| formula | system | method | remark | harmonic O-H stretch wavenumber [cm-1] | O-H bond length [Å] | Bader charge of H [e] |
|---|---|---|---|---|---|---|
| interstitial H in amorphous In-Ga oxide (In:Ga = 1:2) | charge +1, as a hydroxyl whose O is bonded to Ga at 1.91 Å, In at 2.12 Å, with the next O 1.74 Å from H | r2SCAN | a learned potential made the glass; this method's wavenumbers just missed their lab check | 3140 | 0.995 | 0.63 |
| a-In-Ga-O (In:Ga = 1:5) containing an H_i defect | charge +1, as a hydroxyl whose O is bonded to Ga at 1.94 Å, Ga at 2.02 Å, with the next O 2.08 Å from H | r2SCAN | a learned potential made the glass; this method's wavenumbers just missed their lab check | 3605 | 0.974 | 0.61 |